Ni₃IrO₈ (P2/m, no. 10) by r2SCAN → energy of formation -0.88 eV/atom
Ti₈N₇ (P-1, no. 2) by r2SCAN → energy of formation -1.87 eV/atom
Mo16Ga5Al7B16 (Cmm2) by r2SCAN → energy of formation -0.43 eV/atom
B₁₀O₉N₄ (P-62m, no. 189) by r2SCAN → energy of formation -2.12 eV/atom
Bi₅TiSi₅BO₂₁ (P1, no. 1) by B3LYP → energy of formation -2.29 eV/atom
Sc10V4O25 (I-4) by r2SCAN+U → energy of formation -3.33 eV/atom
CaRu₂Ge₂ (P4/nmm, no. 129) by r2SCAN → energy of formation -0.44 eV/atom
zinc-blende GeC (F-43m) by r2SCAN+rVV10 → energy of formation 0.34 eV/atom